DFT results

## AgIn5Te8 (space group P-42m)
PET-MAD-S 1.6 (machine-learned potential) results
volume: 35.7 Å³ per atom